DFT results

Rh4Co [I4/m] by PBEsol → total magnetic moment per atom 0.4 μB per atom